First-principles data

Pd₂HfSe₆ (C2/m) by r2SCAN+rVV10 => calculated density 6.885 g/cm^3, average distance from each atom to its closest neighbor 2.529 Å, a-axis length 12.21 Å, lattice constant b 3.709 Å, lattice parameter c 10.34 Å, ∠(a, c) of the conventional cell 117.1 deg
Co₄RuW (F4̄3m) by DFT (PBEsol) => calculated density 12.59 g/cm^3, average distance from each atom to its closest neighbor 2.426 Å, a-axis length 6.501 Å, avg. NN distance at the W site (16 neighbors) 2.726 Å
SnHgAg₂Te₄ (Pmm2) by r2SCAN meta-GGA => calculated density 6.360 g/cm^3, average distance from each atom to its closest neighbor 2.768 Å
FeRhCaGe₂ (I4̄m2) by DFT (PBEsol) => calculated density 6.748 g/cm^3, average distance from each atom to its closest neighbor 2.539 Å, a-axis length 4.079 Å, lattice parameter c 10.18 Å, avg. NN distance at the Rh site (4 neighbors) 2.382 Å
IrRhNi4Al6 (I4mm) by r2SCAN meta-GGA => calculated density 7.737 g/cm^3, average distance from each atom to its closest neighbor 2.496 Å, a-axis length 4.069 Å, lattice parameter c 17.93 Å, avg. NN distance at the Rh site (8 neighbors) 2.539 Å
W6InSn (Pm-3) by r2SCAN meta-GGA => calculated density 16.59 g/cm^3, average distance from each atom to its closest neighbor 2.632 Å, a-axis length 5.115 Å, avg. NN distance at the W site (14 neighbors) 2.972 Å
Al₂MnGeO₆ (R3) by HSE06 hybrid DFT => calculated density 4.949 g/cm^3, average distance from each atom to its closest neighbor 1.884 Å, a-axis length 4.924 Å, lattice parameter c 13.30 Å, avg. NN distance at the Ge site (6 neighbors) 1.904 Å
anatase-type zirconium(IV) oxide by HSE06 hybrid DFT => calculated density 4.782 g/cm^3, average distance from each atom to its closest neighbor 2.069 Å, a-axis length 4.002 Å, lattice parameter c 10.69 Å, shortest distance between zirconium and a neighbouring atom 2.069 Å; vs experimental value: ZrO2 (phase not stated): density 5.76 g/cm³
Co₂Y₃Si₃ (C2/m) by r2SCAN meta-GGA => calculated density 5.136 g/cm^3, average distance from each atom to its closest neighbor 2.530 Å, a-axis length 15.37 Å, lattice constant b 3.994 Å, lattice parameter c 5.019 Å, ∠(a, c) of the conventional cell 100.4 deg
Pb₃MoS₆Se₂ (C2/m) by r2SCAN meta-GGA => calculated density 5.539 g/cm^3, average distance from each atom to its closest neighbor 2.566 Å, a-axis length 13.13 Å, lattice constant b 7.802 Å, lattice parameter c 7.477 Å, ∠(a, c) of the conventional cell 123.3 deg
VTaGe (I4/mmm) by r2SCAN meta-GGA => calculated density 11.07 g/cm^3, average distance from each atom to its closest neighbor 2.589 Å, a-axis length 3.612 Å, lattice parameter c 14.00 Å, avg. NN distance at the Ta site (5 neighbors) 2.647 Å
face-centered cubic argon by HSE06+D3 => calculated density 1.555 g/cm^3; vs experimental value: density 1.66 g/cm³ (solid, solid state)
alpha-CTa2 (P-3m1) by r2SCAN meta-GGA => calculated density 14.96 g/cm^3, average distance from each atom to its closest neighbor 2.192 Å, a-axis length 3.113 Å, lattice parameter c 4.946 Å, avg. NN distance at the Ta site (3 neighbors) 2.192 Å; vs experimental value: density 15 g/cm³, a = 3.104, c = 4.941 Å (Mo2C type, pseudohexagonal)
TlFe₃Ge₂ (P6/mmm) by DFT (PBEsol) (remark: not the ground state) => calculated density 9.558 g/cm^3, average distance from each atom to its closest neighbor 2.468 Å, a-axis length 5.182 Å, lattice parameter c 3.864 Å, avg. NN distance at the Tl site (6 neighbors) 2.591 Å
In₂Te₃ (indium sesquitelluride) (Imm2) by r2SCAN+D3(BJ) => calculated density 5.617 g/cm^3, average distance from each atom to its closest neighbor 2.769 Å, a-axis length 4.385 Å, lattice constant b 13.20 Å, lattice parameter c 6.257 Å, shortest distance between indium and a neighbouring atom 2.732 Å; vs experimental value: In2Te3 (F-43m): density 5.8 g/cm³
Ge₅SnS₅Te (P3m1) by DFT (PBEsol) => calculated density 4.804 g/cm^3, average distance from each atom to its closest neighbor 2.565 Å, a-axis length 3.586 Å, lattice parameter c 23.90 Å, mean first-shell distance at the Ge site 2.792 Å
MoTl₄S₄ (P4̄3m) by DFT (PBEsol) => calculated density 7.187 g/cm^3, average distance from each atom to its closest neighbor 2.660 Å, a-axis length 6.220 Å, avg. NN distance at the Tl site (7 neighbors) 3.203 Å
Co4AgIr (P4/mmm) by r2SCAN meta-GGA => calculated density 11.67 g/cm^3, average distance from each atom to its closest neighbor 2.511 Å, a-axis length 2.637 Å, lattice parameter c 10.97 Å, avg. NN distance at the Ir site (12 neighbors) 2.623 Å
Zn₃Sn (Pm3̄m) by DFT (PBEsol) => calculated density 7.501 g/cm^3, average distance from each atom to its closest neighbor 2.910 Å, a-axis length 4.115 Å, avg. NN distance at the Zn site (12 neighbors) 2.910 Å
Al₅Ga₃N₇As (P3m1) by r2SCAN meta-GGA => calculated density 4.325 g/cm^3, average distance from each atom to its closest neighbor 1.932 Å, a-axis length 3.107 Å, lattice parameter c 23.74 Å, avg. NN distance at the As site (4 neighbors) 2.954 Å
Ce₂Sr₃BaO₆ (C2) by DFT (PBEsol) => calculated density 6.419 g/cm^3, average distance from each atom to its closest neighbor 2.453 Å, a-axis length 6.261 Å, lattice constant b 10.88 Å, lattice parameter c 6.258 Å, ∠(a, c) of the conventional cell 109.6 deg
AgLiK₂Br₂Cl₂ (Pmm2) by DFT (PBEsol) => calculated density 3.221 g/cm^3, average distance from each atom to its closest neighbor 2.701 Å, a-axis length 4.191 Å, lattice constant b 5.306 Å, lattice parameter c 9.825 Å, avg. NN distance at the K site (14 neighbors) 3.729 Å
SnFe₇ (I4/mmm) by r2SCAN meta-GGA => calculated density 8.287 g/cm^3, average distance from each atom to its closest neighbor 2.514 Å, a-axis length 4.146 Å, lattice parameter c 11.88 Å
TaScSr₂O₆ (P4/mmm) by r2SCAN meta-GGA => calculated density 6.173 g/cm^3, average distance from each atom to its closest neighbor 2.136 Å, a-axis length 4.045 Å, lattice parameter c 8.174 Å, avg. NN distance at the Sr site (12 neighbors) 2.880 Å
ZrMoN2 (P3m1) by r2SCAN meta-GGA => calculated density 8.058 g/cm^3, average distance from each atom to its closest neighbor 2.203 Å, a-axis length 3.192 Å, lattice parameter c 15.08 Å, avg. NN distance at the Mo site (6 neighbors) 2.209 Å
Al₄GaSb₅ (I4̄m2) by HSE06 hybrid DFT => calculated density 4.459 g/cm^3, average distance from each atom to its closest neighbor 2.669 Å, a-axis length 4.363 Å, lattice parameter c 30.78 Å, avg. NN distance at the Sb site (4 neighbors) 2.670 Å
GaAg₂In₆ (P3̄m1) by r2SCAN meta-GGA => calculated density 7.474 g/cm^3, average distance from each atom to its closest neighbor 2.907 Å, a-axis length 4.750 Å, lattice parameter c 11.08 Å, avg. NN distance at the In site (14 neighbors) 3.511 Å
AgGdOSe (P4/nmm) by DFT (PBEsol) => calculated density 8.364 g/cm^3, average distance from each atom to its closest neighbor 2.506 Å, a-axis length 3.946 Å, lattice parameter c 9.184 Å, avg. NN distance at the Ag site (8 neighbors) 2.765 Å
GePtO₄ (I4₁md) by HSE06 hybrid DFT => calculated density 9.145 g/cm^3, average distance from each atom to its closest neighbor 1.890 Å, a-axis length 6.328 Å, lattice parameter c 6.018 Å, avg. NN distance at the Ge site (6 neighbors) 1.897 Å
Na₉AsTe₃ (Pm3̄m) by DFT (PBEsol) => calculated density 2.934 g/cm^3, average distance from each atom to its closest neighbor 2.980 Å, a-axis length 7.218 Å, avg. NN distance at the As site (8 neighbors) 2.851 Å
CaGe₂P₂ (R3̄m) by rev-vdW-DF2 => calculated density 3.946 g/cm^3, average distance from each atom to its closest neighbor 2.590 Å, a-axis length 3.832 Å, lattice parameter c 24.54 Å, avg. NN distance at the Ca site (6 neighbors) 2.894 Å
Bi₅CN₄ (I4/m) by DFT (PBEsol) => calculated density 10.98 g/cm^3